Q: What does r²SCAN give for monoclinic GeSi5 in Cm (-1.2% biaxial strain in the (001) plane)?
A: The distance from germanium to the furthest atom in its first coordination sphere is 2.433 Å and the ε_zz (z normal to the (001) plane) is 0.623 %.

Task: estimate the PBE result for trigonal SiO2 (silica) in P3_221 (at 9 GPa).
Answer: enthalpy with the P3121 phase taken as zero 0.000 meV/atom

Task: estimate the HSE06@PBE result for rhombohedral Li8PbO6 (octalithium plumbate) in R-3.
Answer: computed bandgap energy 3.76 eV

Task: estimate the r2SCAN+D3(BJ) result for NbMoS4 in P-3m1 (+0.8% biaxial strain in the (0001) plane).
Answer: E(ε) − E(0) 1.860 meV/atom and average in-plane stress (σ_xx + σ_yy)/2 (tensile > 0) 2.103 GPa